Computed values

Mo2Hf3C2N3 [R3m] (P = 5 GPa) was studied in PBEsol (remark: doubtful: this method may have relaxed the cell to another structure than the given one), where its density of states within about 0.2 eV of the Fermi energy equals 0.454 states/eV per atom.

Within PBEsol, Mn4C2PSe [P-6m2] is found to have a density of states within about 0.2 eV of the Fermi energy of 0.599 states/eV per atom, a spin polarization near the Fermi level of -26.35 %, a polycrystalline shear modulus in the Voigt-Reuss-Hill approximation of 53.03 GPa, an isotropic Young's modulus in the Voigt–Reuss–Hill (VRH) scheme of 146.1 GPa, a c11 of 327.9 GPa and a c12 of 125.8 GPa.

Within PBEsol, CaYCo2Ga [Imm2] is found to have a density of states within about 0.2 eV of the Fermi energy of 0.857 states/eV per atom, a polycrystalline shear modulus in the Voigt-Reuss-Hill approximation of 36.70 GPa, an isotropic Young's modulus in the Voigt–Reuss–Hill (VRH) scheme of 96.87 GPa, a VRH Poisson's ratio of 0.320, a polycrystalline longitudinal elastic wave velocity v_l of 4.839 km/s and a polycrystalline shear wave velocity of 2.492 km/s.

AlAu7 [P-1] was studied in WC, where its density of states within about 0.2 eV of the Fermi energy equals 0.279 states/eV per atom.

NiCo5Ru2 [I4/mmm] was studied in r2SCAN, where its density of states within about 0.2 eV of the Fermi energy equals 0.887 states/eV per atom, its spin polarization near the Fermi level equals -39.14 % and its maximum site-projected spin moment equals 1.919 Bohr magnetons.

Within LDA, Bi2Sn2Ca [R-3m] is found to have a density of states within about 0.2 eV of the Fermi energy of 0.091 states/eV per atom.

CoNiSn6 [R-3] was studied in r2SCAN, where its density of states within about 0.2 eV of the Fermi energy equals 0.565 states/eV per atom.

Within HSE06, ZnCd6 [R-3] (remark: doubtful) is found to have a density of states within about 0.2 eV of the Fermi energy of 0.290 states/eV per atom.

Within r2SCAN, Ir3HfY2 [P4/mmm] is found to have a density of states within about 0.2 eV of the Fermi energy of 0.381 states/eV per atom.

V2PtS6 [C2/m] (uniaxial strain ε = +2% along [010]) was studied in HSE12, where its density of states within about 0.2 eV of the Fermi energy equals 0.116 states/eV per atom.

V3S2Se4 [P3m1] was studied in r2SCAN, where its density of states within about 0.2 eV of the Fermi energy equals 0.122 states/eV per atom, its spin polarization near the Fermi level equals -17.01 % and its maximum site-projected spin moment equals 1.030 Bohr magnetons.

Within LDA, HfWCSi [R3m] (at 20 GPa) (remark: doubtful: the average over energy may be far from the value at the Fermi level itself, and can even change the other way) is found to have a density of states within about 0.2 eV of the Fermi energy of 0.327 states/eV per atom.

Al4Rh3Pt [Im-3m] (constrained to the PtNi3Al4 lattice) was studied in OFR2, where its density of states within about 0.2 eV of the Fermi energy equals 0.491 states/eV per atom.

Al4CoIr5 [P4/mmm] (under biaxial strain of +1% in the (001) plane) was studied in r2SCAN (remark: doubtful: the run may have ended in a false, metastable or unconverged electronic or spin state), where its density of states within about 0.2 eV of the Fermi energy equals 0.889 states/eV per atom and its maximum site-projected spin moment equals 0.001 Bohr magnetons.

Within revTPSS, Pd5YTe [P4/mmm] is found to have a density of states within about 0.2 eV of the Fermi energy of 0.385 states/eV per atom.

Zn3Sr2Ge5 [P-4m2] was studied in BEEF-vdW (remark: doubtful), where its density of states within about 0.2 eV of the Fermi energy equals 0.361 states/eV per atom.

Within r2SCAN, TiLa4PS2 [P2/m] is found to have a density of states within about 0.2 eV of the Fermi energy of 0.644 states/eV per atom and a spin polarization near the Fermi level of 7.64 %.

Ta3P4 [Immm] was studied in PBEsol, where its density of states within about 0.2 eV of the Fermi energy equals 0.450 states/eV per atom.

Ni2SSe2 [R-3m] (P = 6 GPa) was studied in LDA, where its density of states within about 0.2 eV of the Fermi energy equals 0.613 states/eV per atom.

Al5Ni4Pt [P4/m] ((001) plane strained biaxially by -3%, remaining dimensions unchanged) was studied in PBEsol, where its density of states within about 0.2 eV of the Fermi energy equals 0.385 states/eV per atom, its E_strained − E_unstrained equals 28.75 meV per atom and its average in-plane stress (tensile positive) equals -13.18 GPa.

Within BLYP, Al5CuAg4 [P4/mmm] is found to have a density of states within about 0.2 eV of the Fermi energy of 0.367 states/eV per atom.

Au5Pd [C2/m] was studied in r2SCAN, where its density of states within about 0.2 eV of the Fermi energy equals 0.278 states/eV per atom.

Within PBEsol, Pd2Yb [Fd-3m] (remark: doubtful: two programs disagree under PBEsol) is found to have a density of states within about 0.2 eV of the Fermi energy of 4.915 states/eV per atom.

Within rev-vdW-DF2, Ge3SSe2Te3 [P3m1] is found to have a density of states within about 0.2 eV of the Fermi energy of 0.540 states/eV per atom.